SevenNet-0 (machine-learned potential) predicts that tetragonal Al5Cu2 in No. 139 (-2.25% biaxial strain in the (100) plane) has a volume of 15 Å³ per atom.
DFT (PBEsol) predicts that double perovskite La2NaO6Ta (+2.4% biaxial strain in the (100) plane) (remark: doubtful) has a mean electron mass of 1.39 electron masses.
MS-B86bl gives tetragonal BaCoP2V in No. 119 (remark: doubtful: it includes the strain energy of another functional's geometry) an energy of formation of -0.8 eV per atom.
rVV10 predicts that monoclinic Se4SnW in No. 10 has a lowest optical phonon at the zone centre (negative if imaginary) of -50.22 cm⁻¹.
HSE06 hybrid DFT gives tetragonal MoS4Sr in No. 141 a mean electron mass of 0.59 electron masses.
PET-OMat-S (machine-learned potential) gives cubic AlPdTcTi in No. 216 a bulk modulus of 180 GPa.
DFT (PBEsol) predicts that orthorhombic Ag2Cu3Pt4 in No. 44 (on the lattice of Rh4Cu3Ag2) has a mean distance to the nearest neighbour of 2.587 Å and a mean distance from the Pt site to its 12 nearest neighbours of 2.684 Å.
r2SCAN meta-GGA gives Sc2SbSe in R-3m (-1.2% biaxial strain in the (11-20) plane) a strain normal to the (11-20) plane of 0.880 %.